Calculated properties

Compound	Symmetry	Case	Theory	Remark	Result	expt.
ordered VS0.25Se1.75	P3m1	using the Nb4SSe7 cell parameters	LDA	-	magnetic moment per atom 0.22 μ_B/atom	-
InSb	Immm	-	SCAN	doubtful: it includes the strain energy of another functional's geometry	E − EZB 140.6 meV atom⁻¹	-
Al3Ga2InP6	P31m	-	PET-MAD-S 1.6 (machine-learned potential)	-	Hill shear modulus 44.97 GPa; VRH Young's modulus 113.2 GPa; stiffness matrix element C11 143.8 GPa; stiffness matrix element C12 53.21 GPa; stiffness matrix element C13 35.10 GPa; stiffness matrix element C33 167.8 GPa	-
Co2Fe2EuGe2	Pnnm	-	PBE+U	-	ΔEf -0.19 eV per atom	-
Cd3S2Se	P3m1	-	PW91	-	calculated band-gap energy 0.56 eV	-
Ru4NbWTi2	Pmmm	-	AM05	-	DOS near EF (about ±0.2 eV) 0.834 states/eV per atom	-
rock salt SnTe	Fm-3m	+1% (110) biaxial strain	PBEsol	-	density 6.534 g/cm³; average nearest-neighbor distance 3.143 Å; d_min(Sn–first shell) 3.143 Å; maximum distance from Sn to its first-shell neighbors 3.169 Å; perpendicular strain ε⊥ along the (110) normal -0.687 %	unstrained SnTe (Fm-3m): density = 6.478 g/cm³
Li3PS4	I-42m	pressure: 5 GPa	HSE06@PBE	-	calculated minimum direct band gap 3.946 eV	-
Ge3N4	I-43d	-2.25% (110) biaxial strain	PBE	-	average volume per atom 11.2 Å3/atom	-
Nb2PtNiSi2	P21/m	-	SevenNet-l3i5 (machine-learned potential)	-	minimum optical phonon frequency ω_min at the Γ point (imaginary modes negative) 74.09 cm⁻¹	-
MoTiTa2O8	Imm2	-	PET-OMat-S (machine-learned potential)	-	minimum optical phonon frequency ω_min at the Γ point (imaginary modes negative) 108.4 cm⁻¹	-
ZnSiN2	R-3m	+1.8% [0001]/[11-20] shear strain	r2SCAN	-	strain-induced change in total energy 0.597 meV atom⁻¹; stress in shear 1.247 GPa	-
VBiO4	Cmmm	-	r2SCAN	-	cell length a 6.979 Å; unit-cell edge length b 7.061 Å; cell length c 3.113 Å; density 7.013 g/cm³; average nearest-neighbor distance 1.944 Å	VBiO4 (pucherite, Pbcn): density = 6.57 g/cm³
Ga3AlP4	Cm	-1% biaxial strain in the (010) plane	r2SCAN	-	CBM effective mass 0.33 mₑ	-
Ru	Im-3m	-	PET-OMat-S (machine-learned potential)	-	total energy relative to the hexagonal close-packed (A3) phase 628.0 meV atom⁻¹	-
Al2Ga3BiN6	P3m1	using the InGa3Al2N6 cell parameters	PBE	doubtful: the gap is so narrow that the bands may be crossed or inverted	calculated band-gap energy 0.07 eV	-